Calculations on rhombohedral Mg₂MoInO₆ (R3) (+2% (0001) biaxial strain, out-of-plane dimension fixed) with GGA-PBEsol yield a theoretical band gap of 0.0 eV.
Calculations on rhombohedral Ag₂S₃ (R3̄m) (under an applied pressure of 2.5 GPa) with r²SCAN+D3(BJ) yield a lattice constant a of 3.632 Å, a lattice constant c of 22.45 Å, a density of 6.059 g/cm³, a mean distance to the nearest neighbour of 2.536 Å, a shortest distance from Ag to its first shell of neighbours of 2.521 Å and a longest distance from Ag to its first shell of neighbours of 2.596 Å.
Calculations on tetragonal TaNbSn₄ (I422) (biaxial ε∥ = +4.5%, (110) plane) with r²SCAN yield a lattice constant a of 7.025 Å, a lattice constant c of 5.804 Å, a density of 8.701 g/cm³, a mean distance to the nearest neighbour of 2.967 Å, a shortest distance from Sn to its first shell of neighbours of 2.927 Å and a longest distance from Sn to its first shell of neighbours of 3.746 Å.
With SOGGA, we obtain for Ca2MgAsN (P4/mmm) a formation energy of -1.0 eV per atom.
Calculations on Co2NiAl (Fm-3m) (+1.6% uniaxial strain along [111], other dimensions held) with SCAN yield a density of states within about 0.2 eV of the Fermi level of 0.388 states/eV per atom, a mean Fermi velocity of 4.409 10⁵ m/s, a spin polarisation near the Fermi level of 1.75 %, a largest spin moment on one atom of 1.259 μB, an energy relative to the unstrained cell of 3.247 meV/atom and a uniaxial stress, positive in tension of 7.043 GPa.
Calculations on rhombohedral Ca₆MoWO₁₂ (R3̄) with r²SCAN0 yield a theoretical band gap of 5.2 eV.
Calculations on BaRuO3 (P21/m) (on the lattice of SrRuO3) with r²SCAN yield a shear modulus (Hill average) of 72.70 GPa, a Young's modulus (Hill average) of 194.3 GPa, a Poisson's ratio (Hill average) of 0.336, a longitudinal speed of sound in a polycrystal of 6.233 km/s and a transverse speed of sound in a polycrystal of 3.095 km/s.
With r²SCAN, we obtain for cubic Pb₃MgO (Pm3̄m) a volume of 25 Å³ per atom.
With PET-OMat-S (machine-learned potential), we obtain for C54 TiSi₂ (Fddd) ([100]–[001] shear strain: +1.5%) an energy relative to the unstrained cell of 1.054 meV/atom and a shear stress of 1.560 GPa.
Calculations on triclinic C₆H₁₄Cl₂N₂O₂Zn (P1̄) (under an applied pressure of 3 GPa) with rVV10 (remark: doubtful) yield a hole mass (harmonic mean over directions) of 4.277 m_e.
Calculations on RhPdIn2 (P4/mmm) (started as P4/mmm (form 1)) with HSE yield a formation energy of -0.7 eV per atom.
With r²SCAN, we obtain for tetragonal CoPt₆Sn (P4/mmm) (biaxial ε∥ = +2%, (001) plane) a theoretical band gap of 0.0 eV.
Calculations on tetragonal Sc₄WMn₅ (P4/mmm) with GGA-PBEsol yield a density of states within about 0.2 eV of the Fermi level of 1.164 states/eV per atom, a spin polarisation near the Fermi level of -44.55 %, a shear modulus (Hill average) of 57.41 GPa, a Young's modulus (Hill average) of 147.8 GPa, an elastic constant C11 of 223.8 GPa and an elastic constant C12 of 90.67 GPa.
With r²SCAN+D3(BJ), we obtain for monoclinic C₈H₁₀P₂ (P2₁/c) (under an applied pressure of 2 GPa) (remark: doubtful) an electron effective mass of 1.56 electron masses.
With r²SCAN, we obtain for orthorhombic V₂MoO₈ (Cmm2) a theoretical band gap of 1.1 eV.
With r²SCAN+D3(BJ), we obtain for laitakarite (Bi4Se3) (R-3m) (+2% biaxial strain in the (10-10) plane) an energy relative to the unstrained cell of 3.893 meV/atom and a mean in-plane stress, positive in tension of 0.893 GPa.
With r²SCAN, we obtain for rhombohedral Co₂NiPt₂ (R3m) (keeping the Co₂NiAl₂ lattice) a density of states within about 0.2 eV of the Fermi level of 0.735 states/eV per atom, a spin polarisation near the Fermi level of -62.04 %, an elastic constant C11 of 583.9 GPa, an elastic constant C12 of 318.2 GPa, an elastic constant C13 of 250.1 GPa and an elastic constant C33 of 523.4 GPa.
With rVV10, we obtain for ZnY2SiN4 (I-42m) a theoretical band gap of 0.6 eV.
With MACE-MPA-0 (machine-learned potential), we obtain for trigonal Ge₂ZnS₂Te (P3̄m1) a formation energy of -0.2 eV per atom.
With GW (G₀W₀@r²SCAN), we obtain for monoclinic PbN₃I (P2₁/m) an onset of strong absorption (10 per μm) of 3.722 eV, a reflectance at 589 nm of 18.75 %, a refractive index at 589 nm of 2.528, an extinction coefficient at 589 nm of 0.000, a refractive index at 193 nm of 1.453 and an extinction coefficient at 193 nm of 2.015.
With HSE, we obtain for tetragonal NpNi₂Ge₂ (P4/mmm) (+0.5% uniaxial strain parallel to [001]) a magnetic moment of 0.0 μB per atom.
Calculations on CdAs2 (I4122) (+2% biaxial strain in the (110) plane) with HSE yield a volume of 26 Å³ per atom.
Calculations on tetragonal Ni₇Al (I4/mmm) with EAM (force field) yield an elastic constant C44 of 91.62 GPa, a Poisson's ratio (Hill average) of 0.309, a longitudinal speed of sound in a polycrystal of 5.431 km/s, a transverse speed of sound in a polycrystal of 2.853 km/s and an elastic Debye temperature of 421.5 K.
With WC, we obtain for orthorhombic H₃GaNF₃ (Aem2) (biaxial ε∥ = +1.5%, (010) plane) an electron effective mass of 0.56 electron masses.